Computed values

Compound; Case; Method; Remark; Result
Ag at the coincidence interface of Ru(0001) with bcc Ta(110); substituting on the most open Ru site, one solute atom per 0.76 nm², matched at 6:5 surface cells, rotated by 19.5°, Ta strained by 0.2% and -1.8%; DFT-r2SCAN; "not checked against measurements; an idealized interface, with no sites tried inside the Ta"; energy of the segregated solute minus that of the solute on a substitutional site in bulk Ru -0.61 eV
Ru(0001)/β-Si3N4(0001) CSL heterointerface containing Pt; 1 solute per 1.58 nm², 25:3 surface unit cell match, twist angle 30°, Si3N4 strain 2.6% and 2.6%; DFT-r2SCAN; "not checked against measurements; an idealized interface, with no sites tried inside the Si3N4"; lowest segregation energy, referenced to a substitutional site in bulk Ru (negative values favour segregation) -0.75 eV
Cl at the Σ13 (31-40)[0001] symmetric tilt grain boundary in hcp Ru; substituting for Ru 1.8 Å from the boundary plane, one solute atom per 0.83 nm²; DFT-r2SCAN; "this method missed its lab check; the solute relaxes over 1 Å off that site"; energy of the segregated solute minus that of the solute on a substitutional site in bulk Ru -1.49 eV
chlorine at the coincidence-lattice interface between Ru(0001) and the N-terminated (000-1) face of wurtzite-structure AlN; 1 solute per 0.76 nm², 4:3 surface unit cell match, twist angle 30°, AlN strain 0.5% and 0.5%; DFT-r2SCAN; "not checked against measurements; an idealized interface, with no sites tried inside the AlN"; lowest segregation energy, referenced to a substitutional site in bulk Ru (negative values favour segregation) -2.21 eV
Pt at the coincidence interface of Ru(0001) with O-terminated α-quartz SiO2(0001); one solute atom per 0.82 nm², matched at 13:4 surface cells, rotated by 13.9°, SiO2 strained by -0.9% and -0.9%; RPBE; "not checked against measurements; an idealized interface, with no sites tried inside the SiO2"; lowest segregation energy, referenced to a substitutional site in bulk Ru (negative values favour segregation) -0.22 eV